Computed values

| Crystal | Symmetry | Method | Result |
|---|---|---|---|
| Rh4Sn3Te | Pm | r²SCAN | average volume of rhodium atoms by Bader partitioning 18.4 Å^3; average volume of tin atoms by Bader partitioning 18.1 Å^3; average volume of tellurium atoms by Bader partitioning 21.1 Å^3 |
| orthorhombic LiSr₂AlSi₂ | Ibam | r²SCAN | average volume of lithium atoms by Bader partitioning 3.7 Å^3; average volume of strontium atoms by Bader partitioning 21.4 Å^3; average volume of aluminum atoms by Bader partitioning 10.1 Å^3; average volume of silicon atoms by Bader partitioning 43.3 Å^3 |
| orthorhombic KTl₂RuCl₆ | Pmmn | r²SCAN+rVV10 | average volume of potassium atoms by Bader partitioning 21.0 Å^3; average volume of thallium atoms by Bader partitioning 33.0 Å^3; average volume of ruthenium atoms by Bader partitioning 13.2 Å^3; average volume of chlorine atoms by Bader partitioning 29.3 Å^3 |
| C19H12ClN3O | P-1 | r²SCAN+rVV10 | average volume of carbon atoms by Bader partitioning 9.9 Å^3; average volume of hydrogen atoms by Bader partitioning 6.2 Å^3; average volume of oxygen atoms by Bader partitioning 18.2 Å^3; average volume of nitrogen atoms by Bader partitioning 14.3 Å^3; average volume of chlorine atoms by Bader partitioning 28.9 Å^3 |
| langasite-type CNGS | - | r²SCAN | average volume of calcium atoms by Bader partitioning 12.4 Å^3; average volume of gallium atoms by Bader partitioning 7.8 Å^3; average volume of niobium atoms by Bader partitioning 8.8 Å^3; average volume of silicon atoms by Bader partitioning 2.9 Å^3; average volume of oxygen atoms by Bader partitioning 14.8 Å^3 |
| monoclinic Ta₆O | C2/m | r²SCAN | average volume of tantalum atoms by Bader partitioning 17.5 Å^3; average volume of oxygen atoms by Bader partitioning 8.7 Å^3 |
| orthorhombic Y₂BiNpO₈ | Cmmm | r²SCAN | average volume of yttrium atoms by Bader partitioning 12.6 Å^3; average volume of bismuth atoms by Bader partitioning 16.2 Å^3; average volume of neptunium atoms by Bader partitioning 14.3 Å^3; average volume of oxygen atoms by Bader partitioning 15.3 Å^3 |
| monoclinic AgCd₂GaSe₄ | Cm | r²SCAN+rVV10 | average volume of silver atoms by Bader partitioning 23.7 Å^3; average volume of cadmium atoms by Bader partitioning 21.7 Å^3; average volume of gallium atoms by Bader partitioning 15.5 Å^3; average volume of selenium atoms by Bader partitioning 32.2 Å^3 |
| orthorhombic Sr₃Mn₂N₄ | Pnna | r²SCAN | average volume of strontium atoms by Bader partitioning 17.7 Å^3; average volume of manganese atoms by Bader partitioning 11.3 Å^3; average volume of nitrogen atoms by Bader partitioning 16.2 Å^3 |
| Y2AlGe2 | Immm | r²SCAN | average volume of yttrium atoms by Bader partitioning 16.7 Å^3; average volume of aluminum atoms by Bader partitioning 17.4 Å^3; average volume of germanium atoms by Bader partitioning 28.0 Å^3 |
| Hf4TiN4 | I4/m | r²SCAN | average volume of hafnium atoms by Bader partitioning 12.9 Å^3; average volume of titanium atoms by Bader partitioning 12.6 Å^3; average volume of nitrogen atoms by Bader partitioning 12.0 Å^3 |
| tetragonal LaSc₂Pt₂ | I4/mmm | r²SCAN | average volume of lanthanum atoms by Bader partitioning 24.4 Å^3; average volume of scandium atoms by Bader partitioning 11.8 Å^3; average volume of platinum atoms by Bader partitioning 33.2 Å^3 |
| CaMg4Ag5 | P4/mmm | r²SCAN | average volume of calcium atoms by Bader partitioning 14.6 Å^3; average volume of magnesium atoms by Bader partitioning 6.5 Å^3; average volume of silver atoms by Bader partitioning 30.6 Å^3 |
| Y3Sc2 | R-3m | r²SCAN | average volume of yttrium atoms by Bader partitioning 30.0 Å^3; average volume of scandium atoms by Bader partitioning 28.6 Å^3 |
| Ba3P4O13 | P1 | r²SCAN | average volume of barium atoms by Bader partitioning 24.5 Å^3; average volume of phosphorus atoms by Bader partitioning 2.8 Å^3; average volume of oxygen atoms by Bader partitioning 16.8 Å^3 |
| trigonal Nb₃Fe₈Ir | P3m1 | r²SCAN | average volume of niobium atoms by Bader partitioning 14.3 Å^3; average volume of iron atoms by Bader partitioning 12.2 Å^3; average volume of iridium atoms by Bader partitioning 20.0 Å^3 |
| Mn2Zn6Ga | Fmmm | r²SCAN | average volume of manganese atoms by Bader partitioning 13.0 Å^3; average volume of zinc atoms by Bader partitioning 14.2 Å^3; average volume of gallium atoms by Bader partitioning 15.7 Å^3 |
| monoclinic Sr₂Cu₂US₅ | C2/m | r²SCAN | average volume of strontium atoms by Bader partitioning 18.7 Å^3; average volume of copper atoms by Bader partitioning 13.2 Å^3; average volume of uranium atoms by Bader partitioning 19.1 Å^3; average volume of sulfur atoms by Bader partitioning 27.0 Å^3 |
| monoclinic Ce₂FeO₂S₂ | C2/m | r²SCAN | average volume of cerium atoms by Bader partitioning 18.6 Å^3; average volume of iron atoms by Bader partitioning 11.0 Å^3; average volume of oxygen atoms by Bader partitioning 12.3 Å^3; average volume of sulfur atoms by Bader partitioning 26.5 Å^3 |
| monoclinic Rb₃CeF₇ | Cm | r²SCAN | average volume of rubidium atoms by Bader partitioning 26.2 Å^3; average volume of cerium atoms by Bader partitioning 15.4 Å^3; average volume of fluorine atoms by Bader partitioning 17.2 Å^3 |
| trigonal BiGaSe | P3m1 | r²SCAN+rVV10 | average volume of bismuth atoms by Bader partitioning 37.5 Å^3; average volume of gallium atoms by Bader partitioning 16.5 Å^3; average volume of selenium atoms by Bader partitioning 29.8 Å^3 |
| NaLi4Cl5 | C2/m | r²SCAN | average volume of sodium atoms by Bader partitioning 8.4 Å^3; average volume of lithium atoms by Bader partitioning 3.7 Å^3; average volume of chlorine atoms by Bader partitioning 31.0 Å^3 |
| MgPtGa | P63/mmc | r²SCAN | average volume of magnesium atoms by Bader partitioning 5.6 Å^3; average volume of platinum atoms by Bader partitioning 27.6 Å^3; average volume of gallium atoms by Bader partitioning 15.3 Å^3 |
| cubic MgPdAgGa | F-43m | r²SCAN | average volume of magnesium atoms by Bader partitioning 5.5 Å^3; average volume of palladium atoms by Bader partitioning 22.0 Å^3; average volume of silver atoms by Bader partitioning 20.3 Å^3; average volume of gallium atoms by Bader partitioning 15.5 Å^3 |